Formula; System; Theory; Remark; Result
Si(100)-(2×1) surface with all dimers doubly occupied by H (one per dimer atom); one impact of a neutral 25 eV Ar atom, incident along the normal, on a line that passes 0.35 Å from H 1.4 Å above the top and 0.28 Å from Si at the top, slab at 0 K, depths below the host's highest atom, negative above it; r2SCAN molecular dynamics; one trajectory, not a mean; "kinetic energy of the substrate at t = 34.7 fs 8.84 eV; kinetic energy of the substrate at t = 56.9 fs 10.42 eV; kinetic energy of the substrate at t = 116.4 fs 4.64 eV; kinetic energy of the substrate at t = 182.6 fs 5.78 eV; kinetic energy of the substrate at t = 291.3 fs 5.55 eV; kinetic energy of the substrate at t = 353.5 fs 5.69 eV"
Ni(tmeda)Cl adsorbed on Ni/Si-terminated NiSi(111); tmeda: tetramethylethylenediamine; rev-vdW-DF2; this method missed its lab check; E_form (ref. Ni(s), CH₄(g), NH₃(g), HCl(g), H₂(g)) 2.32 eV
a-InGaZnO (In:Ga:Zn = 1:3:2); "Ga atom (neighbours O at 1.83, 1.85, 1.86 and 1.92 Å; nearest metal Zn at 3.08 Å; 4.72 Å from the defect) at an O vacancy (charge +1; the missing O was bonded to 2 In and 1 Ga; nearest metals In at 1.6 Å, In at 2.3 Å, Ga at 2.8 Å, Zn at 3.3 Å and Ga at 3.4 Å)"; DFT (r2SCAN); "not checked against measurements; a learned potential made the glass; this method's Ga and In couplings were 30 to 70% too small in two measured radicals; the isotropic part lacks core polarization; this form is never the stable one in HSE06"; "Fermi contact term of the ⁶⁹Ga nucleus 45.3 MHz; smallest-magnitude principal component of the ⁶⁹Ga HFC tensor 43.4 MHz; intermediate-magnitude principal component of the gallium-69 hyperfine interaction 43.5 MHz; largest-magnitude principal value of the ⁶⁹Ga hyperfine tensor 48.9 MHz"
W on B's site in free-standing monolayer h-BN; -; rev-vdW-DF2; "depends on the cell's size; a lower bound, as the guest's own compounds aren't counted; not checked against measurements"; "formation energy in charge state 0, B-rich conditions, with W in equilibrium with bcc W 7.97 eV; formation energy in charge state 0, N-rich conditions, with W in equilibrium with bcc W 5.42 eV"
*CCHCHC(CH)CHC + *O → *CCHCHC(C)CHC + *OH on Ru(0001); -; rev-vdW-DF2; this method missed its lab check; ΔE‡ from the separately adsorbed reactants 1.55 eV
Si₃Ge (space group P-4m2) in which Al replaces 3.12% of the Ge atoms (3.8×10²⁰ cm⁻³); periodically doped ordered alloy, neutral impurities, r2SCAN cell parameters from before doping, excluding SOC; TASK on r2SCAN geometries; the same calculation in HSE06 missed its lab check; "hole optical mass from rigid-band filling of the pure host to the same carrier concentration 0.295 mₑ; rigid-band unscreened plasma energy of the pristine host at equal hole density 1.33 eV"
a-InGaZnO₄; "Ga atom (bonded to 4 O; 2.75 Å from the defect) at an O vacancy holding two H (charge 0; as two H on metals; the missing O was bonded to 1 In, 1 Ga and 1 Zn; nearest metals Ga at 1.9 Å, Zn at 2.3 Å, In at 2.5 Å, Ga at 2.8 Å and Ga at 3.1 Å)"; HSE06 on r2SCAN geometries; "such values missed their lab check; a learned potential made the glass; includes a lasting rearrangement of the glass"; ⁷¹Ga quadrupole coupling C_Q (eQV_zz/h) -18.0 MHz
the gas-phase ion-pair formation e⁻ + Me2NNH2 → CH3NNH2⁺ + CH3⁻ + e⁻; parent molecule: 1,1-dimethylhydrazine; r2SCAN-D4//ωB97X-D3(BJ); not checked against measurements; 0 K thermochemical threshold energy 9.56 eV